Simulation summary

## non-crystalline In0.09As0.15Se0.76
r2SCAN with HSE06's shift results
remark: a learned potential made the glass
refractive index at a wavelength of 1550 nm: 2.894

## non-crystalline Si0.14As0.09Te0.71S0.06
r2SCAN with HSE06's shift results
remark: a learned potential made the glass
refractive index at a wavelength of 1550 nm: 3.998